{"compound": "Rb3Li2VF8", "space_group": "P-3m1", "method": "r2SCAN+U", "electron density of states mass [m_e]": 11, "effective density of conduction states at 300 K [per cm³]": 8.6e+20, "distance to the next conduction band of its spin [eV]": 2.29, "distance to the conduction bottom of the other spin [eV]": 1.25, "hole mass [m_e]": 29, "hole density of states mass [m_e]": 17}
{"compound": "Na2BeO2", "space_group": "P21/c", "method": "r²SCAN", "elastic constant (C46) [GPa]": -1.7}